Calculated properties

[a mean-field microkinetic model on optB88-vdW//rev-vdW-DF2 (worse than guessing on published processes)] thermal Mo(N(CH3)2)4/SiH3Cl ALD process for MoSi2 on the Si-terminated (112) face of tetragonal MoSi2, doses: 10 Pa for 2 s then 100 Pa for 10 s, with 5 s purges (remark: this model missed its lab check; growth from the precursor alone may be false; the model has no sink for the precursor's carbon, so any that stays limits growth; unlimited, CVD-like growth from an endless supply of gas, off the film's composition): net per-cycle Mo growth at 200 °C = 1.6 atoms/nm²